Q: What does r²SCAN give for Ru-for-Co substitution at the Σ11 (113)[1-10] symmetric tilt grain boundary in cubic fluorite-type CoSi<sub>2</sub> (X_Co substitutional at the GB, distance to GB plane 3.6 Å, one X atom per 0.94 nm²) (remark: not checked against measurements)?
A: The ΔE<sub>seg</sub> from a substitutional site in bulk CoSi<sub>2</sub> (negative = attractive) is -0.26 eV.

Q: What does RPBE give for Al substituting for Co at the coincidence interface of Si-terminated CoSi2(111) with Ta-terminated WC-type TaN(0001) (1 solute per 0.86 nm², 7:12 surface unit cell match, twist angle 10.9°, TaN strain -2.2% and -2.2%) (remark: not checked against measurements; an idealized interface, with no sites tried inside the TaN)?
A: The segregation energy at the most stable site, relative to a substitutional site in bulk CoSi<sub>2</sub> (negative = favorable segregation) is -1.06 eV.